{"formula": "NbRbOI4", "sg": "P-1", "xc": "r²SCAN+D3(BJ)", "theoretical VBM–CBM gap [eV]": 0.64}